Calculated properties

Within r2SCAN+rVV10, the reaction Al* + pyridine(g) → Al(py)* (py = pyridine) at a top Al atom (originally bonded to 5 F) on α-AlF3(11-20) (1.39 nm² cell) (remark: not checked against measurements) is found to have a ligand-uptake reaction energy of -2.10 eV. Within ωB97M-V/SMD//B3LYP-D4 with no outer waters, aqueous [MoO(H2O)5]²⁺ (distorted octahedral, singlet) is found to have a Wiberg bond index between molybdenum and the oxo oxygen of 2.06, a smallest Mo–O(water) Wiberg bond index (WBI) of 0.18 and a highest WBI among the Mo–H2O bonds of 0.37. Within rev-vdW-DF2, decomposition of adsorbed CNH to adsorbed NH and adsorbed atomic carbon on Al/Co-terminated CoAl(110) (remark: not checked against measurements) is found to have a Δ$_{r}$E for separately adsorbed species of -0.21 eV. Sn on C's site in 4H-SiC (P63mc) (4H polytype, hexagonal (h) C site, neutral, 1e20 defects/cm³) was studied in HSE06 (partly with r2SCAN force constants) + T-matrix and Boltzmann transport (remark: the same calculation in r2SCAN missed its lab check; from a small supercell, whose images affect the defect strongly), where its average inverse relaxation time for phonon-defect scattering at 2 THz (mass term only) equals 1.3 ns⁻¹, its average inverse relaxation time for phonon-defect scattering at 3 THz (mass term only) equals 11 ns⁻¹, its average inverse relaxation time for phonon-defect scattering at 4 THz (mass term only) equals 77 ns⁻¹, its average inverse relaxation time for phonon-defect scattering at 6 THz (mass term only) equals 310 ns⁻¹, its average inverse relaxation time for phonon-defect scattering at 8 THz (mass term only) equals 79 ns⁻¹ and its average inverse relaxation time for phonon-defect scattering at 12 THz (mass term only) equals 75 ns⁻¹. Within r2SCAN ΔSCF on r2SCAN+rVV10 geometries, an N atom (in C11H24HfN3; bonded to H, 2 C and Hf; donating an H bond to O) of reacted HfCp(NMe2)3 (turned into C11H24HfN3 (with H from the slab, on O)) on hydroxylated monoclinic ZrO2(-111), with 4.5 bridging OH per nm² (coverage 0.75 per nm²) (remark: not checked against measurements; other products may be lower) is found to have a N 1s CLS (reference: N bonded to 2 C and 1 Hf in CpHf(NMe2)3 gas) of 0.98 eV, a ΔBE_initial(N 1s) vs. N bonded to 2 C and Hf in HfCp(NMe2)3(g) of 1.46 eV and a final-state (relaxation) contribution to the N 1s binding-energy shift vs N bound to 2 C and one Hf in gaseous CpHf(NMe2)3 of -0.48 eV. V3GeC (Cmcm) (r2SCAN structure, axes a < c < b) was studied in hybrid DFT (HSE06), where its (ρ₀λ)_a, constant mean free path equals 23.8 ×10⁻¹⁶ Ω m², its (ρ₀λ)_b, constant mean free path equals 20.1 ×10⁻¹⁶ Ω m², its resistivity–mean free path product for transport along c, constant-λ approximation equals 10.0 ×10⁻¹⁶ Ω m² and its resistivity scaling figure of merit ρλ (constant-λ approximation, from orientation-averaged σ) equals 15.7 ×10⁻¹⁶ Ω m². N on O's site in amorphous In-Ga-Zn oxide (In:Ga:Zn = 4:1:1) (at an O site originally bonded to In at 2.14 Å, In at 2.18 Å, In at 2.24 Å, In at 2.40 Å) was studied in DFT (r2SCAN) (remark: a learned potential made the glass; not checked against measurements, and a related check on crystals missed; one site in one model), where its V_O filling energy per ½N$_{2}$ (charge 0 vacant, -1 occupied, ε$_{F}$ at the CBM, negative if energy is released) equals 0.84 eV and its V_O filling energy per ½N$_{2}$ (charge +2 vacant, -1 occupied, ε$_{F}$ at the CBM, negative if energy is released) equals 0.85 eV. Within ωB97M-V/SMD//B3LYP-D4, the sixth transition state in the aqueous cleavage of the Si-N bond of Si(NH2)2F-NHSiH3 (a cluster model of silicon nitride) by HF with acetic acid (3 further explicit waters, etchant at 1 mol/L, its parts already together, associative path; at this point: Si-N breaks) is found to have a Wiberg bond order between the central Si and the leaving N of 0.07, an IAO charge on the central Si atom of 1.94 e and a leaving N atom charge (IAO) of -1.02 e.